{"formula": "Mg2MnN3", "sg": "#36", "xc": "HSE06", "electronic permittivity": 6.41, "refractive index": 2.53, "birefringence": 0.189, "reflectance below the gap": 0.188, "electronic polarisability [Å³ per formula unit]": 10.8}
{"formula": "gamma-Zn3(PO4)2", "sg": "P21/c", "xc": "r²SCAN", "electronic permittivity": 2.82, "ionic permittivity": 7.25, "refractive index": 1.68, "birefringence": 0.046, "reflectance below the gap": 0.064, "electronic polarisability [Å³ per formula unit]": 14.3}
{"formula": "Bi14WO24", "sg": "#1", "xc": "r²SCAN", "electronic permittivity": 5.13, "ionic permittivity": 20.2, "refractive index": 2.26, "birefringence": 0.022, "reflectance below the gap": 0.150, "electronic polarisability [Å³ per formula unit]": 92.2}
{"formula": "Rb4Fe2S5", "sg": "#2", "xc": "HSE06", "electronic permittivity": 3.96, "refractive index": 1.99, "birefringence": 0.294, "reflectance below the gap": 0.110, "electronic polarisability [Å³ per formula unit]": 36.8}
{"formula": "BaVS3", "sg": "Cc", "xc": "r2SCAN and HSE06", "electronic permittivity": 6.50, "ionic permittivity": 9.22, "refractive index": 2.55, "birefringence": 0.366, "reflectance below the gap": 0.190, "electronic polarisability [Å³ per formula unit]": 18.3}
{"formula": "AgMgCrF6", "sg": "#163", "xc": "r2SCAN+U and HSE06", "electronic permittivity": 2.25, "ionic permittivity": 3.00, "refractive index": 1.50, "birefringence": 0.021, "reflectance below the gap": 0.040, "electronic polarisability [Å³ per formula unit]": 8.52}
{"formula": "CoGaCrO4", "sg": "#91", "xc": "r2SCAN+U and HSE06", "electronic permittivity": 4.23, "ionic permittivity": 5.89, "refractive index": 2.06, "birefringence": 0.006, "reflectance below the gap": 0.120, "electronic polarisability [Å³ per formula unit]": 9.05}
{"formula": "Pr3WO6(BO3)", "sg": "#173", "xc": "HSE06", "electronic permittivity": 3.92, "refractive index": 1.98, "birefringence": 0.016, "reflectance below the gap": 0.108, "electronic polarisability [Å³ per formula unit]": 21.9}